Simulation summary

Compound; Symmetry; experiment; Functional; Result
Cd3ZnTe2Se2; C2; -; r2SCAN meta-GGA; "crystal density 5.62 g/cm^3; energy above the convex hull of competing phases 25 meV atom⁻¹; E_coh per atom 2.45 eV per atom"
Na2Ni3Fe2O10; C2; -; r2SCAN meta-GGA; "crystal density 4.15 g/cm^3; energy above the convex hull of competing phases 35 meV atom⁻¹; E_coh per atom 4.51 eV per atom"
NaRu4P4 (sodium ruthenium phosphide); P4/nmm; -; r2SCAN+rVV10; "crystal density 6.26 g/cm^3; energy above the convex hull of competing phases 61 meV atom⁻¹; E_coh per atom 5.28 eV per atom; electronic DOS g(EF) 0.37 per eV per atom"
Pa3HfS4 (protactinium hafnium sulfide); Pm-3m; -; r2SCAN meta-GGA; "crystal density 10.43 g/cm^3; energy above the convex hull of competing phases 94 meV atom⁻¹; E_coh per atom 6.29 eV per atom; electronic DOS g(EF) 1.05 per eV per atom"
Tl3NbTe4 (thallium niobium telluride); I-42m; -; r2SCAN+rVV10; "crystal density 6.48 g/cm^3; energy above the convex hull of competing phases 156 meV atom⁻¹; E_coh per atom 3.24 eV per atom; electronic DOS g(EF) 0.07 per eV per atom"
CaIr4Ga2; P42/mnm; -; r2SCAN meta-GGA; "crystal density 13.62 g/cm^3; E_coh per atom 5.62 eV per atom; electronic DOS g(EF) 0.91 per eV per atom"
RbFeF3; C2/m; -; r2SCAN+rVV10; "crystal density 4.47 g/cm^3; energy above the convex hull of competing phases 31 meV atom⁻¹; E_coh per atom 4.37 eV per atom"
Co2TeSe3; Pc; -; r2SCAN meta-GGA; "crystal density 7.16 g/cm^3; energy above the convex hull of competing phases 17 meV atom⁻¹; E_coh per atom 3.49 eV per atom; electronic DOS g(EF) 0.27 per eV per atom"
MnCoRhAs (manganese cobalt rhodium arsenide); F-43m; -; r2SCAN meta-GGA; "crystal density 9.14 g/cm^3; E_coh per atom 4.35 eV per atom; electronic DOS g(EF) 0.254 per eV per atom"
Zr-Cu-Zn compound ZrCu2Zn; Fm-3m; -; DFT (PBE); "crystal density 7.83 g/cm^3; energy above the convex hull of competing phases -22 meV atom⁻¹; E_coh per atom 3.82 eV per atom; electronic DOS g(EF) 0.34 per eV per atom"
Ti3CoB2 (titanium cobalt boride); Amm2; -; DFT (PBE); "crystal density 5.39 g/cm^3; energy above the convex hull of competing phases 41 meV atom⁻¹; E_coh per atom 6.21 eV per atom; electronic DOS g(EF) 0.79 per eV per atom"
BeCN2; Pmmn; -; r2SCAN+rVV10; "crystal density 2.28 g/cm^3; E_coh per atom 5.83 eV per atom"
Na4Cr5O10 (sodium chromium oxide); C2/m; -; r2SCAN meta-GGA; "crystal density 4.23 g/cm^3; energy above the convex hull of competing phases 8 meV atom⁻¹; E_coh per atom 4.92 eV per atom; electronic DOS g(EF) 0.21 per eV per atom"
Zr-Fe-Pt compound ZrFe5Pt4; P4/m; -; r2SCAN meta-GGA; "crystal density 13.23 g/cm^3; energy above the convex hull of competing phases 119 meV atom⁻¹; E_coh per atom 5.60 eV per atom; electronic DOS g(EF) 0.79 per eV per atom"
K3Pd4F12; P4/mmm; -; r2SCAN meta-GGA; "crystal density 4.32 g/cm^3; energy above the convex hull of competing phases 21 meV atom⁻¹; E_coh per atom 3.53 eV per atom"
Mn-Fe-Sn compound Mn2FeSn3; Cmmm; -; r2SCAN meta-GGA; "crystal density 7.47 g/cm^3; E_coh per atom 3.50 eV per atom; electronic DOS g(EF) 0.377 per eV per atom"
BeB (beryllium boride); P4/nmm; -; r2SCAN meta-GGA; "crystal density 2.08 g/cm^3; E_coh per atom 4.42 eV per atom; electronic DOS g(EF) 0.25 per eV per atom"
Cs2Al2S3Br2; R32; -; DFT (PBE); "crystal density 2.67 g/cm^3; energy above the convex hull of competing phases 31 meV atom⁻¹; E_coh per atom 3.61 eV per atom"
Y-Mg-Ga compound Y3Mg4Ga4; Immm; -; DFT (PBE); "crystal density 4.39 g/cm^3; energy above the convex hull of competing phases 22 meV atom⁻¹; E_coh per atom 3.08 eV per atom; electronic DOS g(EF) 0.32 per eV per atom"
Co-Pt-Zn compound Co2Pt2Zn; I4/mmm; -; r2SCAN meta-GGA; "crystal density 14.43 g/cm^3; energy above the convex hull of competing phases 64 meV atom⁻¹; E_coh per atom 4.72 eV per atom; electronic DOS g(EF) 0.65 per eV per atom"
Sc3HfP (scandium hafnium phosphide); Pbcm; -; r2SCAN meta-GGA; "crystal density 5.38 g/cm^3; energy above the convex hull of competing phases 122 meV atom⁻¹; E_coh per atom 4.96 eV per atom; electronic DOS g(EF) 0.93 per eV per atom"
Ba2NdBiO6 (barium neodymium bismuth oxide); P21/c; -; DFT (PBE); "crystal density 7.02 g/cm^3; energy above the convex hull of competing phases -62 meV atom⁻¹"
NaInSe2 (sodium indium selenide); P63/mmc; -; r2SCAN meta-GGA; "crystal density 5.01 g/cm^3; energy above the convex hull of competing phases 25 meV atom⁻¹; E_coh per atom 3.12 eV per atom"
Ni7O8; Cmmm; -; r2SCAN+U; "crystal density 6.28 g/cm^3; energy above the convex hull of competing phases 24 meV atom⁻¹"
V2GaC (vanadium gallium carbide); P63/mmc; density = 6.39 g/cm³ (theoretical density from lattice parameters); r2SCAN meta-GGA; "crystal density 6.47 g/cm^3; E_coh per atom 5.54 eV per atom; electronic DOS g(EF) 0.58 per eV per atom"
BaIn2Se4 (barium indium selenide); Cccm; -; r2SCAN meta-GGA; "crystal density 5.04 g/cm^3; energy above the convex hull of competing phases 8 meV atom⁻¹; E_coh per atom 3.68 eV per atom"
SrCrHO2; P4/mmm; -; r2SCAN meta-GGA; "crystal density 5.23 g/cm^3; E_coh per atom 4.80 eV per atom"
NaCaBiF6; P3; -; r2SCAN meta-GGA; "crystal density 5.56 g/cm^3; energy above the convex hull of competing phases -13 meV atom⁻¹; E_coh per atom 4.45 eV per atom"
DyRuB4; Cmmm; -; DFT (PBE); "crystal density 8.36 g/cm^3; energy above the convex hull of competing phases -48 meV atom⁻¹; electronic DOS g(EF) 0.19 per eV per atom"
Mn3Fe2Se6; C222; -; r2SCAN meta-GGA; "crystal density 4.61 g/cm^3; E_coh per atom 3.75 eV per atom"
Fe-Zn compound Fe7Zn; Im-3m; -; r2SCAN meta-GGA; "crystal density 7.97 g/cm^3; energy above the convex hull of competing phases 9 meV atom⁻¹; E_coh per atom 4.26 eV per atom; electronic DOS g(EF) 0.47 per eV per atom"
Rh2Bi3Sb3; R-3; -; DFT (PBE); "crystal density 9.04 g/cm^3; energy above the convex hull of competing phases 42 meV atom⁻¹; E_coh per atom 3.64 eV per atom; electronic DOS g(EF) 0.046 per eV per atom"